Simulation summary

DFT-r2SCAN gives Pb2CdSnTe4 [R3m] (+2% uniaxial strain along [0001], other dimensions held) a mean distance to the nearest neighbour of 3.116 Å, a shortest distance from Pb to its first shell of neighbours of 3.175 Å and a longest distance from Pb to its first shell of neighbours of 3.388 Å. rev-vdW-DF2 predicts that B1 tantalum monocarbide (+1.6% biaxial strain in the (110) plane) (remark: doubtful) has an energy relative to the unstrained cell of 11.12 meV/atom. SOGGA11 predicts that TaRu2In [Fm-3m] has a density of states within about 0.2 eV of the Fermi level of 0.159 states/eV per atom and a mean Fermi velocity of 2.660 10⁵ m/s. DFT-PBEsol gives IrCuPt4 [I422] a lowest optical phonon at the zone centre (negative if imaginary) of -31.01 cm⁻¹.